1. NiCuBe6 (P-6m2), (10-10) facet, non-spin-polarized: DFT-PBE surface energy 1.82 J/m2
2. Tm2S3 (R-3c): DFT-HSE06 (remark: 4f levels left out) calculated least direct gap 3.74 eV
3. Pt2BeZn (Fm-3m): DFT-PBE magnetic moment 0.00 μB/atom
4. Cs2AgRhCl6 (Fm-3m): DFT-HSE06 calculated band gap 2.28 eV